DFT results

When an ordered monolayer of the phosphonic acid C11H25O3P (R-PO(OH)2 → RPO3H* + ½ H2, R = undecyl) on bare TiN(100) (3.74 molecules per nm², 1 per cell) is calculated with optB88-vdW on rev-vdW-DF2 geometries (remark: this kind of calculation missed its lab check; such changes were mostly too negative; noisy by about 0.05 eV), the work function change upon coating is 0.56 eV.
We ran DFT-HSE06 on a stack of amorphous HfO2 and amorphous SiO2 between TiN(001) electrodes with 1.7 more O per nm² (interface 2 (with the amorphous SiO2)) (remark: one small model of the interface; this method failed its lab check on electron barriers) and found that its hole Schottky barrier height at the metal/oxide interface is 4.47 eV.
When an O atom (bonded to 4 In at 2.15 to 2.48 Å) in amorphous oxide of In and Ga in the atomic ratio 1:1 (defect-free, quenched sample 3) is calculated with HSE06 on r2SCAN geometries (remark: such values missed their lab check; a learned potential made the glass), the ¹⁷O C_Q is 3.00 MHz.
We ran ωB97X-D3(BJ) on the transition state of the gas-phase ligand exchange Mo(CH2CHCH2)Cp(CO)2 + Zn(C2H5)2 → Mo(C2H5)Cp(CO)2 + Zn(CH2CHCH2)(C2H5) (singlet path, step 2 of 2) and found that its imaginary frequency magnitude is 119 1/cm and its Hirshfeld charge of the first reactant fragment is 0.02 e.
When the gas-phase dissociation NHtBu⁻ → (CH3)2CNH + CH3⁻ (parent molecule: tert-butylaminyl radical) is calculated with ωB97M-V//ωB97X-D3(BJ) (remark: not checked against measurements), the dissociation energy at 0 K is 1.27 eV.
When a vacancy of Si next to interstitial H in 4H-SiC [P63mc] (4H polytype, charge -1, C3v symmetry, local vibrational mode: the highest of 3, mainly a stretch of C-H) is calculated with RPBE at r2SCAN's lattice (remark: the ground state's spin is unsure), the harmonic frequency is 2980 1/cm.
When a 3-layer stack of WSi2N4 in AbBcBbA BcCaCcB AbBcBbA stacking (sites lettered from the bottom, anions in capitals) is calculated with rev-vdW-DF2 (remark: not checked against measurements), the a (fixed at the monolayer value) is 2.909 angstrom, the interlayer binding energy per interface is 23.54 meV Å⁻², the Δφ (electrostatic potential in vacuum, above minus below) is 0.0 mV and the out-of-plane polarization P_2D (positive upward) is 0.000 pC/m.
When the etch step (*O)Si(CH3)3 + HF(g) + HF(g) → *OH + HF(g) + SiF(CH3)3(g) (HF breaking the last Si-O back bond, with a second HF as the proton's relay) on α-cristobalite SiO₂(101) with surface densities of 2.4 × 10^14 cm⁻² OSiMe3 and 2.4 × 10^14 cm⁻² OH (1.63 nm² cell) is calculated with transition-state theory on ωB97M-V//r2SCAN+rVV10 (remark: r2SCAN+rVV10 missed its lab check on barriers; a higher saddle may lie on the way), the log10 of the rate constant (s⁻¹) from the adsorbed state at 25 °C is -12.8, the log10 of the rate constant (s⁻¹) from the adsorbed state at 250 °C is -2.1 and the log10 of the rate constant (s⁻¹) from the adsorbed state at 600 °C is 3.6.
We ran HSE06 on r2SCAN geometries on the γ-line for a rigid shift of 1/2[11̄0] on the (111) plane of CdTe [#216] (in the shuffle set, under 2% tensile biaxial strain in the plane) (remark: not checked against measurements) and found that its γ_usf, relaxed parallel as well as perpendicular to the slip plane is 473 mJ/m².
When the reaction N-H* + MoCl5 → N-MoCl4* + HCl at a full inhibitor layer of pivalic acid (bound by tBuCOOH + NH2* → C5H9O2* + NH3; 3.4 per nm²), less one molecule per cell, on amorphous Si3N4 with 4.3 NH2 and 4.3 NH per nm² (1.16 nm² cell, gas at 10 Pa) is calculated with transition-state theory on HSE06-D3(BJ)//r2SCAN+rVV10 (remark: not checked against measurements; from a constrained structure, not a true saddle; its edge-sharing tetrahedra may be unusually reactive; one patch of a glass that a learned potential made; the slab has a lower form; the true top may be higher; with estimated vibrations), the Arrhenius activation energy of the surface reaction starting from the adsorbed state at 400 °C is 0.37 eV, the log k (base 10, k in s⁻¹) for the surface reaction from the adsorbed state at 400 °C is 10.5 and the lg of the reactive collision probability at the surface at 400 °C is -0.6.
When In on the Ga site (In_Ga) in zinc-blende GaP [#216] (in its lowest form at each charge) is calculated with DFT-HSE06 (remark: not checked against measurements), the change in defect formation energy at -1.5% volumetric strain under hydrostatic deformation, charge state 0 is 81 meV, the change in defect formation energy at +1.5% volumetric strain under hydrostatic deformation, charge state 0 is -78 meV, the formation enthalpy change of the defect in charge state 0 with -2% equibiaxial strain in the (001) plane is 121 meV, the formation enthalpy change of the defect in charge state 0 with +2% equibiaxial strain in the (001) plane is -120 meV, the formation energy change ΔE_form of the defect in charge state 0 (uniaxial stress ∥ [110], -1% strain) is 29 meV and the formation energy change ΔE_form of the defect in charge state 0 (uniaxial stress ∥ [110], +1% strain) is -30 meV.
When Zn on the Zr site (Zn_Zr) in ordered Hf₀.₅Zr₀.₅O₂ [#65] is calculated with r2SCAN with HSE06 band edges + a polaron self-interaction correction (remark: the host's gap may be too narrow; the carriers probably lie mostly on the host's atoms), the (+2/−1) transition level above the valence band is 0.77 eV, the (+2/−1) transition level below the conduction band is 4.53 eV, the (−1/−2) double acceptor level above the valence band is 0.89 eV and the (−1/−2) double acceptor level below the conduction band is 4.41 eV.
When a Zn atom (bonded to 4 O at 1.93 to 2.06 Å) in low-density amorphous InGaZnO₄ (5.53 g/cm³) (defect-free, quenched sample 1) is calculated with LAK on r2SCAN geometries (remark: such values missed their lab check; a learned potential made the glass), the C_Q (e²qQ/h) of ⁶⁷Zn is -22.3 MHz.
We ran PBEsol on r2SCAN+rVV10 geometries on Mg in place of Al paired with a vacancy of N at the 180° domain wall on (10-10) in wurtzite AlN (the zigzag inversion boundary IDB*, charge +2, defect at (0.333, 0.667, 0) and (-0.333, 0.333, 0) of the non-polar parent's cell, one defect per 93 Å² of wall, wall moving held flat) (remark: not checked against measurements) and found that its total barrier to moving the same area of domain wall with no defect present is 2.868 eV.
We ran DFT-r2SCAN on ZrO₂ (polar orthorhombic Pca2₁) doped with Sc on 6.25% of the cation sublattice and charge-balanced by vacancies on 1.56% of O sites ((001) film at -2% biaxial strain, one quasi-random Zr30Sc2O63 cell, uniform polarization reversal through the tetragonal structure) (remark: not checked against measurements) and found that its ferroelectric switching barrier is 31.7 meV per formula unit, its energy difference between the reversed and initial states at fixed dopant positions is 4.9 meV per formula unit and its half the switched polarization along c is 54.4 μC/cm².
We ran r2SCAN+rVV10//rev-vdW-DF2 on Mo(C₂H₄)F₄ on Mo(110) (remark: the same calculation in rev-vdW-DF2 missed its lab check; some starts fell apart, so it may be short-lived) and found that its formation energy taking Mo(s), CH₄(g), HF(g) and H₂(g) as the reference states is -3.38 eV.